First-principles data

crystal, case, theory, remark, isotropic ⁷⁹Br hyperfine coupling a [MHz], anisotropic ⁷⁹Br hyperfine constant b (A∥ = a + 2b) [MHz]
monoclinic HfO₂, "Br_O center, charge 0, spin 1/2, on the O site with 3 Hf at a mean 2.08 Å, about C1 symmetry, nucleus: Br with 3 Hf at 2.49 to 2.68 Å and 4 O at 2.60 to 2.84 Å, part of the defect, 2.49 Å from the atom with the most spin", DD-PBE0 on HSE06 geometries, the isotropic part lacks core polarization, -17.9, -2.80
monoclinic Ga₂O₃, "Br_O center, charge +2, spin 1/2, on the O site with 3 Ga at a mean 1.91 Å, about C1 symmetry, nucleus: Br with 3 Ga at 2.48 to 2.64 Å and 2 O at 2.51 to 2.81 Å, part of the defect, 2.51 Å from the atom with the most spin", HSE06, this charge is never the stable one; the isotropic part lacks core polarization, 352, 244